Computed values

* zinc-blende gallium arsenide, iridium in an interstitial position, charge +2, spin 1/2, about Cs symmetry, nucleus: As with 1 Ir at 2.42 Å and 3 Ga at 2.47 to 2.51 Å, 2.42 Å from the atom with the most spin, mean of 2 alike: HSE06 hybrid DFT quadrupole coupling eQVzz/h of ⁷⁵As 66.4 MHz, field-gradient asymmetry η 0.42, net spin on the atom (in its Voronoi cell) 0.045 electrons, net p spin on the atom (in its PAW sphere) 0.013 electrons, net d spin on the atom (in its PAW sphere) 0.003 electrons